Simulation summary

compound; space group; case; theory; remark; result
NiCr2Te4; I41/amd; neutral Cr-on-Ni antisite, 28-atom cell; PBEsol; -; "average outward displacement of the defect's nearest neighbors 0.117 Å; largest displacement of a host atom 0.118 Å"
LaRu2GeSi; I4mm; -; PBEsol; -; formation energy per atom -0.79 eV per atom
Sr4Ni4SbAs3N2; P1; -; r2SCAN+rVV10; doubtful: it includes the strain energy of another functional's geometry; mixing energy relative to Sr2Ni2As2N and Sr2Ni2Sb2N in the C2/m structure 11.93 meV per atom
Sc3RuPt2; #123; neutral Ru antisite on the Pt site, 24-atom simulation cell; LDA; -; density of states within about 0.4 eV of the Fermi energy 0.411 states/eV per atom